Q: What does at 2090 nm, r2SCAN carried to HSE06's gap by Miller's rule give for orthorhombic NaAlS$_2$ (Pna2$_1$) (wavelength: 2090)?
A: The largest phase-matched effective d at 2090 nm is 0.00 pm/V, the phase-matched d²/n³ at 2090 nm is 0.00 pm²/V², the powder's d at 2090 nm is 1.76 pm/V and the largest d for like polarisations at 2090 nm is 2.47 pm/V.